Calculated properties

Compound	Symmetry	Case	Method	Result
BaTl4S7	Pmn2_1	-	r²SCAN+rVV10	computed Kane energy of the transition across the least direct gap 1.61 eV
Zn3Ge2Te5	Cm	-	r2SCAN	computed Kane energy of the transition across the least direct gap 3.82 eV
GeSb12O20	I23	-	r2SCAN	computed Kane energy of the transition across the least direct gap 0.02 eV
Ga2Ge2SeS	P3m1	-	r²SCAN+D4	computed Kane energy of the transition across the least direct gap 0.28 eV
Zr3Ba4TeO12	Im-3m	-	r2SCAN	computed Kane energy of the transition across the least direct gap 3.65 eV
MoNbO4	I4_1md	-	r²SCAN+U	computed Kane energy of the transition across the least direct gap 0.10 eV; computed height of the onset of absorption above the band gap 0.08 eV; birefringence at 589 nm 0.707; refractive index at 589 nm 2.90
MoLaO4	C2/c	-	r²SCAN+U	computed Kane energy of the transition across the least direct gap 0.00 eV; computed height of the onset of absorption above the band gap 0.74 eV; birefringence at 589 nm 0.201; refractive index at 589 nm 2.38
La2CuAlO6	R-3	-	r²SCAN+U	computed Kane energy of the transition across the least direct gap 0.00 eV; computed height of the onset of absorption above the band gap 0.16 eV; birefringence at 589 nm 0.241; refractive index at 589 nm 2.14
Li2CuIn2AlTe6	I-42d	gap: HSE06, wavelength: 248, thickness: 500	r2SCAN	computed Kane energy of the transition across the least direct gap 2.19 eV
La3Ge6N11	P4bm	gap: HSE06, wavelength: 589, thickness: 500	r2SCAN	computed Kane energy of the transition across the least direct gap 0.01 eV
VNbLaSrO6	Pc	-	r²SCAN+U	computed Kane energy of the transition across the least direct gap 0.05 eV; computed height of the onset of absorption above the band gap 0.33 eV; birefringence at 589 nm 0.464; refractive index at 589 nm 0.77
InZn4PTe4	R3m	-	r2SCAN	computed Kane energy of the transition across the least direct gap 2.22 eV
TaLiCs2O4	Pca2_1	gap: HSE06, wavelength: 470, thickness: 500	r2SCAN	computed Kane energy of the transition across the least direct gap 0.01 eV
Ti3HfBa4O12	I4mm	-	r2SCAN	computed Kane energy of the transition across the least direct gap 0.00 eV
Ti6Ga2O13	C2/m	-	r2SCAN	computed Kane energy of the transition across the least direct gap 0.06 eV
CdCu2SiSeS3	Cm	-	r2SCAN	computed Kane energy of the transition across the least direct gap 2.03 eV
MoOsSr2O6	P2_1/c	-	r²SCAN+U	computed Kane energy of the transition across the least direct gap 0.01 eV; computed height of the onset of absorption above the band gap 0.35 eV; birefringence at 589 nm 0.014; refractive index at 589 nm 1.32
Tl4HfTiO6	Amm2	-	r2SCAN	computed Kane energy of the transition across the least direct gap 0.01 eV
Rh2Cr3O12	Pbcn	-	r²SCAN+U	computed Kane energy of the transition across the least direct gap 0.00 eV; computed height of the onset of absorption above the band gap 0.34 eV; birefringence at 589 nm 0.505; refractive index at 589 nm 3.03
TaLuRa2O6	Fm-3m	gap: own, wavelength: 266, thickness: 500	r2SCAN	computed Kane energy of the transition across the least direct gap 0.77 eV
Ta2O3Cl3	P4/mmm	gap: G0W0, wavelength: 444, thickness: 500	r2SCAN	computed Kane energy of the transition across the least direct gap 0.00 eV
Pt2Fe2O7	P-1	gap: G0W0, wavelength: 589, thickness: 500	r²SCAN+U	computed Kane energy of the transition across the least direct gap 0.01 eV
Ca2FeOsO6	R32	-	r²SCAN+U	computed Kane energy of the transition across the least direct gap 0.03 eV; computed height of the onset of absorption above the band gap 0.05 eV; birefringence at 589 nm 0.452; refractive index at 589 nm 2.34
WNb5Li5O18	P1	gap: HSE06, wavelength: 546, thickness: 500	r2SCAN	computed Kane energy of the transition across the least direct gap 0.14 eV
TiMgK3Br9	P6_3	-	r2SCAN	computed Kane energy of the transition across the least direct gap 0.01 eV
In2Ca5P6	Pbam	gap: G0W0, wavelength: 589, thickness: 50	r2SCAN	computed Kane energy of the transition across the least direct gap 0.00 eV
Ga2GeTe	I-42d	gap: HSE06, wavelength: 1550, thickness: 500	r2SCAN	computed Kane energy of the transition across the least direct gap 11.39 eV
Sn3Ga8Te17	Pm	-	r²SCAN+rVV10	computed Kane energy of the transition across the least direct gap 0.20 eV
Rh7Cr12AlO48	R3	-	r²SCAN+U	computed Kane energy of the transition across the least direct gap 0.03 eV; computed height of the onset of absorption above the band gap 0.02 eV; birefringence at 589 nm 0.030; refractive index at 589 nm 2.71
Mn2ZnAl6Sb6Te3	R3	gap: HSE06, wavelength: 248, thickness: 500	r²SCAN+rVV10	computed Kane energy of the transition across the least direct gap 0.00 eV
MnCuLu2O6	P2_1/c	-	r²SCAN+U	computed Kane energy of the transition across the least direct gap 0.00 eV; computed height of the onset of absorption above the band gap 0.34 eV; birefringence at 589 nm 0.337; refractive index at 589 nm 2.89
SnZn3GeTe5	R3m	-	r2SCAN	computed Kane energy of the transition across the least direct gap 0.46 eV